First-principles data

[r²SCAN] Cu3VSe2S2 (space group Cmm2): single-crystal elastic constant C11 = 83.0 GPa, single-crystal elastic constant C12 = 33.3 GPa, single-crystal elastic constant C13 = 20.0 GPa, single-crystal elastic constant C22 = 74.1 GPa, single-crystal elastic constant C23 = 20.2 GPa, single-crystal elastic constant C33 = 88.6 GPa
[r²SCAN] SrAg2F8 (space group I422): single-crystal elastic constant C11 = 37.6 GPa, single-crystal elastic constant C12 = 29.2 GPa, single-crystal elastic constant C13 = 25.0 GPa, single-crystal elastic constant C33 = 63.2 GPa, single-crystal elastic constant C44 = 12.8 GPa, single-crystal elastic constant C66 = 18.7 GPa